Calculated properties

Formula; Symmetry; Case; Functional; Largest site magnetic moment with the two halves moved rigidly far apart [μB]
AlN (aluminum nitride); P6_3mc, no. 186; cleavage along a (10-10) plane doped with S at N sites, WZ phase, S coverage of the plane 1.62 nm⁻² = 1 per 4 primitive surface cells, cell charge q = 0, interlayer distance at the cut 1.79 Å, both surfaces Al–N terminated; r2SCAN; 0.06